Calculated properties

Within DFT (PBE), InGaBN3 (Cm) is found to have a directional harmonic mean hole mass ⟨1/mh*⟩⁻¹ of 0.480 m_0.
potassium barium tin oxide (K2BaSnO4) (C2/m) was studied in HSE06@PBE, where its calculated VBM–CBM gap equals 3.3 eV.
monoclinic GaAlO3 (C2/m) (+0.8% uniaxial strain along [100]) was studied in DFT (PBEsol), where its unit-cell parameter a equals 12.20 angstrom, its lattice parameter b equals 2.990 angstrom, its lattice parameter c equals 5.700 angstrom, its D_calc equals 4.753 g/cc, its average nearest-neighbor distance ⟨dNN⟩ equals 1.807 angstrom and its shortest O–X distance (X in the first shell) equals 1.765 angstrom.
Li2MnCr3O8 (P63mc) was studied in DFT (PBEsol) (remark: doubtful: it includes the strain energy of another functional's geometry), where its ΔHf equals -2.2 eV atom⁻¹.